Simulation summary

amorphous InGaZnO4 generated with a cooling rate of 270 K/ps, O atom (bonded to 1 In and 2 Ga at 1.84 to 2.13 Å), defect-free, melt-quenched sample 3 | r2SCAN (remark: such values missed their lab check; a learned potential made the glass) | quadrupole coupling C_Q of ¹⁷O 5.82 MHz | field-gradient asymmetry η 0.56